Simulation summary

With DFT (r2SCAN), we obtain for an O atom (bonded to 3 Ga at 1.81 to 1.97 Å) (the higher in coupling of 2 such) in amorphous In-Ga oxide (In:Ga = 1:2) (defect-free, quenched sample 4) (remark: such values missed their lab check; a learned potential made the glass) a quadrupole coupling C_Q of ¹⁷O of 5.34 MHz and a field-gradient asymmetry η of 0.51. With DFT (r2SCAN), we obtain for an Si2=N• dangling bond near the Si₃N₄/polar GaN interfaces (2.7 Å into the amorphous Si3N4 from interface 1, the Ga face, (0001), of GaN against Si3N4, total charge 0, reaction: N-H + H′2 → N-H′ + HH′) (remark: one path at one site in one model; only one step of a longer route, starting from an intermediate; only H's modes are counted; not checked against measurements) a zero-point correction to the forward barrier (with hydrogen) of -0.044 eV, a zero-point correction to the forward barrier (with deuterium) of -0.031 eV, a zero-point correction to the reverse barrier (with hydrogen) of -0.045 eV, a zero-point correction to the reverse barrier (with deuterium) of -0.032 eV, a zero-point correction to the reaction energy (with hydrogen) of 0.001 eV and a zero-point correction to the reaction energy (with deuterium) of 0.001 eV. Calculations on gaseous Ti(CH2Ph)Cl3 (name: (benzyl)trichlorotitanium) with binary-encounter-Bethe (BEB) theory on G0W0 levels//ωB97X-D3(BJ) (remark: not checked against measurements) yield a peak total electron-impact ionization cross section of 30.3 Å² and an electron energy at the peak of the ionization cross section of 71 eV. With rev-vdW-DF2//r2SCAN+rVV10, we obtain for the reaction H2 → H* + H* (dissociative adsorption) on pristine InAs(110) surface (1.57 nm² cell) (remark: r2SCAN+rVV10 missed its lab check on barriers) an activation barrier (from the adsorbed state) of 1.50 eV, a transition-state energy (relative to the separated reactants) of 1.45 eV, a reverse barrier of 0.91 eV and an overall barrier (largest rise from any state to a later one) of 1.50 eV. With hybrid DFT (HSE06), we obtain for Ga on Al's site next to Zn on Al's site in wurtzite AlN [P63mc] (charge 0, spin 1/2, about Cs symmetry, nucleus: Al with 4 N at 1.89 to 1.90 Å, 2.89 Å from the atom with the most spin) a quadrupole coupling eQVzz/h of ²⁷Al of 1.42 MHz, a field-gradient asymmetry η of 0.18, a net spin on the atom (in its Voronoi cell) of -0.003 electrons, a net s spin on the atom (in its PAW sphere) of 0.001 electrons, a net p spin on the atom (in its PAW sphere) of -0.001 electrons and a net d spin on the atom (in its PAW sphere) of -0.001 electrons. Calculations on a substitutional vanadium impurity at the Si site in sinoite (disilicon dinitride oxide) (charge -2, spin 3/2, about C1 symmetry, nucleus: V with 1 O at 1.92 Å and 3 N at 2.04 to 2.05 Å, part of the defect and with the most spin) with r2SCAN on HSE06 geometries (remark: not checked against measurements) yield a quadrupole coupling eQVzz/h of ⁵¹V of 8.13 MHz. With HISS, we obtain for an O vacancy near the interface of Hf₀.₅Zr₀.₅O₂ on SiO₂ on Si(001) (0.1 Å into the amorphous SiO2 from interface 2, the first interface of SiO2 with Hf0.5Zr0.5O2, at a site bonded to 1 Hf + 1 Si + 1 Zr) (remark: one site in one model; not converged with the cell's size; the same calculation in HSE06 missed its lab check) a transition level above valence band of Si (+2/+1) of 1.06 eV. With a mean-field microkinetic model on r2SCAN+rVV10//rev-vdW-DF2 (worse than guessing on published processes), we obtain for AB-type thermal ALD of NiSi (A = Ni(acac)2, B = SiH₃N(CH₃)₂) on the Ni,Si-terminated NiSi(111) surface (doses: 10 Pa for 2 s then 100 Pa for 10 s, with 5 s purges, acac: acetylacetonate) (remark: this model missed its lab check; growth from the precursor alone may be false; the model has no sink for the precursor's carbon, so any that stays limits growth; saturation is unsure, as dense layers rebuild the surface; no growth of NiSi, with solid SiO2 favoured; that may be false, as this functional puts deposition too far uphill) a net Si growth per cycle (100 °C) of 0.013 atoms/nm². With harmonic transition-state theory on rev-vdW-DF2, we obtain for the reaction Al(acac)(CH3)2* → Al(acac)(CH3)* + CH3* on Al/Cu-terminated θ-CuAl2(101) (acac: acetylacetonate) (remark: this method missed its lab check on barriers) a log10 of the forward rate constant in s⁻¹ (200 °C) of 5.0, a log10 of the forward rate constant in s⁻¹ (300 °C) of 6.3, a log10 of the forward rate constant in s⁻¹ (400 °C) of 7.2, a log10 of the backward rate constant in s⁻¹ (300 °C, per site at unit coverages) of 1.9 and a log10 of the reaction probability per collision from the gas (300 °C) of -3.8. With DFT (r2SCAN), we obtain for interstitial oxygen near the interface between SiO₂ and Si(111) (0.5 Å into the Si from interface 2, bonded to 2 Si at charge 0, bonded to 2 Si at charge -2, Fermi level at the VBM of Si, against O2 molecules) (remark: one site in one model; not checked against measurements) a formation energy (charge 0) of -3.35 eV. Calculations on MoSi₂ (C11b) (211) twin boundary with W on Mo sites (one solute atom per 0.85 nm²) with RPBE (remark: not checked against measurements) yield a Rice-Wang change in the work of separation per solute atom (negative if embrittling) (solute at its most stable site on either fracture surface) of 0.00 eV. Calculations on one N2 molecule in vitreous GeS₂ (at one cell's bottleneck, in a ring of 9 Ge and 9 S atoms, centred 2.42 Å from the nearest atom of the undisturbed glass, closest contact N to S 3.11 Å) with r2SCAN on r2SCAN+rVV10 geometries (remark: not checked against measurements; a learned potential made the glass; the energy may include a settling of the glass) yield a barrier to permeation (highest point of the easiest path through the glass, relative to the free gas) of 0.53 eV and a barrier to diffusion (highest point of the easiest path through the glass, relative to the lowest site) of 0.60 eV. With optB88-vdW on rev-vdW-DF2 geometries, we obtain for an ordered monolayer of the carboxylic acid C9H18O2 (R-COOH → RCOO* + ½ H2, R = octyl) on pristine (111) facet of Ir (3.93 molecules per nm², 1 per cell) (remark: not checked against measurements; noisy by about 0.05 eV) a work function of the uncoated surface of 5.77 eV. With rev-vdW-DF2, we obtain for MoCl₅* + B* → MoCl₄* + BCl* on Mo(321) (16.2 B/nm² precoverage) (1.11 nm² cell) (remark: this method missed its lab check on clean surfaces' barriers; it may split as it lands; the search may have missed a lower arrangement of the layer) an activation barrier from the separately adsorbed reactants of 0.64 eV. With PW6B95-D3(BJ)//ωB97X-D3(BJ), we obtain for the gas-phase ligand exchange Cu(acac)2 + Si2H6 → CuH(acac) + CH3C(O)CHC(CH3)OSiH2SiH3 (acac: acetylacetonate) (remark: not checked against measurements; the saddle lies below the separated products; a lower saddle may exist) an activation enthalpy at 298 K (from separated reactants, doublet path) of 71.5 kJ/mol. With rev-vdW-DF2, we obtain for the reaction Ru(CH2CHCHCH2)(PhEt)* → Ru(CH2CHCHCH2)* + PhEt* on Ru(10-15) precovered with 1.2 PhEt per nm² (1.69 nm² cell, PhEt: ethylbenzene) (remark: this method missed its lab check on clean surfaces' barriers; an adsorbate's ring lies on the surface, and has nearly left its metal; the barrier may be too high, as the path starts above the reactants' lowest state; the saddle has no imaginary mode on a rigid slab) an activation barrier from the adsorbed reactant of 0.96 eV.